When an N atom (in C10H24N3W; bonded to C and W; one of 2 alike) of the adsorbed product of the step O-H* + W(NtBu)2(NMe2)2 → O-W(NtBu)2(NMe2)* + HNMe2 on α-cristobalite SiO2(101) with 4.9 single silanols per nm² (coverage 0.61 per nm²) is calculated with r2SCAN ΔSCF on r2SCAN+rVV10 geometries (remark: not checked against measurements; the product may have lower forms), the core-level N 1s binding-energy shift (relative to N bonded to C and W in gaseous W(NtBu)2(NMe2)2) is 0.60 eV, the initial-state part of the N 1s shift (relative to N bonded to C and W in gaseous W(NtBu)2(NMe2)2) is 1.06 eV and the final-state (screening) part of the N 1s shift (relative to N bonded to C and W in gaseous W(NtBu)2(NMe2)2) is -0.46 eV.